Calculated properties

## Cu (Fm-3m, cubic), Cu-site Ni at the (111) ESF
r²SCAN results
Bader charge of Ni at the site nearest the fault plane: -0.08 e
d_NN(Ni), site closest to fault plane: 2.517 Å
Q_Bader(Ni), far from the fault: -0.08 e
distance between Ni and its closest neighboring atom, far from the fault: 2.516 Å
V_rel (far from the fault): -1.3 Å^3

## Cl-passivated Si0.5Ge0.5(100)-2×1 (1 Cl/dimer atom) at an added O coverage of 3.3 atoms nm⁻², removal of one surface atom as SiO(g), cell area 1.23 nm²
RPBE//r2SCAN+rVV10 results
remark: not checked against measurements; a rebuilt layer, which a real surface needn't reach; an upper bound; one random arrangement of the alloy
removal energy at the easiest site found, with any ligands taken from the surface: 3.14 eV

## clean (110)-oriented RuAl surface, surface Ru atom (bonded to H, 6 Al and 4 Ru, and to C of the adsorbate; 0.1 Å above the adsorbate-free surface's top heavy atom; one of 2 alike) beside reacted GaEt3 (split into C2H5Ga (on Al and Ru) and 2 × C2H5 (on Ru)), coverage = 1.00/nm2
PBEsol ΔSCF on r2SCAN+rVV10 geometries results
remark: its lab check passed, but had no case like this; other products may be lower
XPS chemical shift of Ru 3d5/2 from the substrate component: 0.07 eV

## the gas-phase reaction TiMeCl3 → TiMeCl2 + Cl
PBE0-D3(BJ) results
r(Ti-Cl), leaving ligand, reactant geometry: 2.178 Å
cumulative Wiberg-Mayer bond order of the leaving ligand to the remaining fragment: 1.03
relaxed bond stiffness (inverse compliance) of the bond being cleaved: 253 N/m
Bader charge of the leaving ligand in the reactant: -0.56 e
electronic dissociation energy to unrelaxed fragments: 439 kJ mol⁻¹

## bare Pt(111), reaction Si(nPr)(OMe)3 → C6H15O3Si* + H* (by C-H scission; Si(nPr)(OMe)3 = trimethoxy(propyl)silane), 1.07 nm² cell
RPBE//r2SCAN+rVV10 results
remark: r2SCAN+rVV10 missed its lab check on barriers; its electronic state is in doubt
activation energy from the adsorbed state: 1.05 eV
E_TS relative to the separated reactants: 1.94 eV

## amorphous InZnO_x (In/Zn = 1/5), Zn atom (neighbours O at 1.90, 1.90 and 1.92 Å; nearest metal Zn at 2.91 Å; 2.17 Å from the defect) at an O vacancy (charge +2; the missing O was bonded to 2 In and 2 Zn; nearest metals In at 1.8 Å, Zn at 2.2 Å, Zn at 2.5 Å, In at 2.9 Å and Zn at 3.2 Å)
LAK ΔSCF on r2SCAN geometries results
remark: not checked against measurements; a learned potential made the glass; without the cell's charged background, about 0.2 eV higher per unit of positive charge
Zn 2p binding energy relative to the average for zinc in the defect-free film: 0.77 eV

## isolated system of one neutral boron atom and one neutral tellurium atom, classical trajectories on the repulsive branch of the lowest potential curve found, at the stated c.m. energy
scalar-relativistic Hartree-Fock results
remark: not checked against measurements
momentum transfer cross-section σ_mt at a collision energy of 100 eV: 2.86 Å²
momentum transfer cross-section σ_mt at a collision energy of 300 eV: 1.55 Å²
momentum transfer cross-section σ_mt at a collision energy of 1000 eV: 0.712 Å²
momentum transfer cross-section σ_mt at a collision energy of 3000 eV: 0.299 Å²

## polar o-phase (Pca21) Hf0.5Zr0.5O2 (001) film with 6 layers of metal ions and vacuum on both sides, polar c axis, alternating Hf and Zr planes, 1×2 supercell, 3 OH⁻ adsorbed on the positive surface and 3 H⁺ on the negative surface per 53 Å² cell
PBEsol on r2SCAN+rVV10 geometries results
remark: not checked against measurements; sensitive to the arrangement of H
vacuum level difference between the polar faces (positive minus negative): 0.62 eV

## wurtzite AlN doped with Hf (6.25% of cation sites), charge-compensated by cation vacancies (2.08% of cation sites), (0001) film, 0% epitaxial strain, one Al44Hf3N48 SQS supercell, single-domain state
LDA results
remark: not checked against measurements
C11: 359 GPa
C12: 143 GPa
C13: 115 GPa
C33: 311 GPa
C44: 105 GPa

## AuBe5-type LuCu5, structure optimized with r2SCAN
r2SCAN + Boltzmann transport with a constant mean free path results
remark: not checked against measurements
transverse Lorentz-force magnetoresistance Δρ/ρ (mean over three axes, B × MFP = 100 T nm): 3.9 %
transverse Lorentz-force magnetoresistance Δρ/ρ (mean over three axes, B × MFP = 1000 T nm): 71 %
relative resistivity change from orbital motion in a longitudinal magnetic field, averaged over three axes at Bℓ = 100 T nm: 2.0 %
relative resistivity change from orbital motion in a longitudinal magnetic field, averaged over three axes at Bℓ = 1000 T nm: 31 %

## SiH2 on α-quartz SiO2(0001) with 9.7 geminal silanols per nm², molecular adsorption, coverage 0.70 nm⁻²
r2SCAN+rVV10 results
remark: this method missed its lab check
adsorption energy E_ads (negative = exothermic): -1.20 eV

## splitting of adsorbed MoO2Cl2 into adsorbed MoO2Cl and one chlorine adatom on the silicon-terminated (10-11) plane of hexagonal MoSi2
rev-vdW-DF2 results
remark: this method missed its lab check
activation barrier relative to the adsorbed reactant: 0.19 eV
saddle-point energy with respect to the gaseous reactant: -3.12 eV